When hexagonal Hf3Rh2In3 (P-62m, #189) is calculated with vdW-DF-cx, the density of states within about 0.4 eV of the Fermi level is 0.485 states/eV per atom. When Ge_Al in tetragonal Co3PtAl4 (P4/mmm, #123) (1 in 16) is calculated with BEEF-vdW, the density of states within about 0.4 eV of the Fermi level is 0.487 states/eV per atom. When H_i^{0} in orthorhombic Ge3C2 (Imm2, #44) (30-atom cell) is calculated with r²SCAN+D3(BJ)-ATM+SOC, the density of states within about 0.4 eV of the Fermi level is 0.077 states/eV per atom. We ran HSE06 hybrid DFT on a neutral P vacancy in NiAs-type AlP (P63/mmc) (48-atom cell) and found that its density of states within about 0.4 eV of the Fermi level is 0.101 states/eV per atom. We ran HSE06 hybrid DFT on Al_Si in orthorhombic YPt2Si (Pnma, #62) (1 in 8) and found that its density of states within about 0.4 eV of the Fermi level is 0.285 states/eV per atom. We ran r2SCAN meta-GGA on Al_Ni in orthorhombic RuCoNi2Si8 (Fmmm, #69) (1 in 4) and found that its density of states within about 0.4 eV of the Fermi level is 0.201 states/eV per atom. We ran r2SCAN meta-GGA on a neutral vanadium-on-Nb antisite defect in tetragonal NbV2Ga2 (P4/mbm, #127) (30-atom cell) and found that its density of states within about 0.4 eV of the Fermi level is 0.574 states/eV per atom. When Ti3RhCo2Ir6 (P2/m) is calculated with r2SCAN meta-GGA (remark: doubtful: two programs disagree under PBEsol), the density of states within about 0.4 eV of the Fermi level is 0.822 states/eV per atom. We ran r2SCAN meta-GGA on Mg substituting for Ag (next to 12 Ag) in Ag3Cu4 (R-3m) (16.7% Mg) and found that its density of states within about 0.4 eV of the Fermi level is 0.278 states/eV per atom. We ran r²SCAN+rVV10 on a neutral Ni-on-Te antisite in Ni5InTe (P4/mmm) (28-atom cell) and found that its density of states within about 0.4 eV of the Fermi level is 0.794 states/eV per atom, its spin polarisation near the Fermi level is -17.99 %, its net spin moment of the cell is 1.677 μB and its largest spin moment on one atom is 0.746 μB. We ran GGA-PBEsol on O_N (next to 4 In, 1 Sc and 1 Y) in orthorhombic YScIn2N4 (Cmmm, #65) (1 in 16) and found that its density of states within about 0.4 eV of the Fermi level is 0.074 states/eV per atom. When a neutral Al vacancy (next to 8 Al, 2 Cu and 2 Ti) in TiAgCuAl9 (P4mm) (24-atom cell) is calculated with r2SCAN meta-GGA, the density of states within about 0.4 eV of the Fermi level is 0.445 states/eV per atom. When V_Sn^{0} in cubic Sr2InSn (Fm-3m, #225) (32-atom cell) is calculated with GGA-PBEsol, the density of states within about 0.4 eV of the Fermi level is 0.620 states/eV per atom. We ran HSE06 hybrid DFT on a neutral N interstitial in IrCu2Al3 (P4/mmm) (24-atom cell) and found that its density of states within about 0.4 eV of the Fermi level is 0.213 states/eV per atom. We ran r²SCAN-L on V_Ni^{0} in orthorhombic Hf3Ni4Si4 (Immm, #71) (33-atom cell) and found that its density of states within about 0.4 eV of the Fermi level is 0.399 states/eV per atom. When tetragonal V4W3Mn (P4/mmm, #123) is calculated with GGA-PBEsol, the density of states within about 0.4 eV of the Fermi level is 0.674 states/eV per atom.